r2SCAN run on Rh₆CuIn₅ in Cmmm finished: volume = 16 Å3/atom
r2SCAN run on Ag3(SeO4)F in P-43m finished: EFG tensor eigenvalue V_zz for Ag = -0.46 ×10²¹ V/m², electric field gradient asymmetry η at the silver nucleus = 0.00, EFG tensor eigenvalue V_zz for Se = 0.00 ×10²¹ V/m², EFG tensor eigenvalue V_zz for O = 16.8 ×10²¹ V/m², electric field gradient asymmetry η at the oxygen nucleus = 0.00, O NQCC (absolute value) = 10.4 MHz
r2SCAN run on Rb₂AuF₆ in C2/m finished: antiferromagnetic ordering temperature = 2.9 K, magnetic ordering temperature in the mean-field approximation = 6.2 K, θ_CW = -7.1 K, energy width of the spin-wave spectrum = 3.5 meV, max. magnon speed = 2.8 km/s, velocity of the slowest spin waves = 0.17 km/s
r²SCAN+U+rVV10 run on K2NiCl5 in I4mm finished: E_form = -1.4 eV per atom